Simulation summary

| Formula | Symmetry | Theory | Result |
|---|---|---|---|
| CoPd$_7$ | I4/mmm, no. 139 | r²SCAN | closest Co–Pd contact distance 2.71 Å; minimum Pd–Pd interatomic distance 2.71 Å |
| Mn$_3$RhAl$_4$ | P2/m, no. 10 | r²SCAN | closest Rh–Al contact distance 2.55 Å; closest Mn–Al contact distance 2.61 Å |
| CuMnSeS | R3m | r²SCAN | closest Cu–S contact distance 2.28 Å; closest Cu–Se contact distance 2.37 Å; closest Mn–S contact distance 2.37 Å |
| C10H12CuN8O | P-1 | r2SCAN+rVV10 | closest O–H contact distance 0.98 Å; closest C–H contact distance 1.08 Å; minimum N–N interatomic distance 1.15 Å; closest C–N contact distance 1.34 Å; closest Cu–N contact distance 1.99 Å |
| BaAg$_2$MgF$_6$ | P2$_1$/c, no. 14 | r²SCAN | closest Mg–F contact distance 1.95 Å; closest Ag–F contact distance 2.35 Å; closest Ba–F contact distance 2.52 Å |
| Rb$_4$As$_2$Se$_5$ | Cm, no. 8 | r2SCAN+rVV10 | closest As–Se contact distance 2.36 Å; closest Rb–Se contact distance 3.39 Å |
| LaNi$_2$O$_4$ | C2/c, no. 15 | r2SCAN+U | closest Ni–O contact distance 1.81 Å; closest La–O contact distance 2.40 Å |
| Ti$_3$CoIr$_2$ | Cmmm, no. 65 | r²SCAN | closest Ti–Co contact distance 2.59 Å; closest Ti–Ir contact distance 2.63 Å |